Within AM05, rhombohedral Li2AsBiO6 (R3) is found to have an electron effective mass of 0.48 electron masses.